First-principles data

Formula	System	Method	Remark	Isotropic ¹¹⁹Sn hyperfine coupling constant A_iso [MHz]	Axial hyperfine parameter b(¹¹⁹Sn) in A∥ = a + 2b [MHz]
cassiterite (SnO2)	N replacing O (N_O), charge +2, spin 1/2, about C1 symmetry, nucleus: Sn with 6 O at 2.01 to 2.20 Å, 2.93 Å from the atom with the most spin	PBEsol on HSE06 geometries	this charge is never the stable one; the isotropic part lacks core polarization	-275	-19.9